Simulation summary

According to rigid-ion Morse (force field), tetragonal Mg₄Zn₂GeO₈ (I4/mmm, No. 139) has an average volume per atom of 10.0 Å3/atom.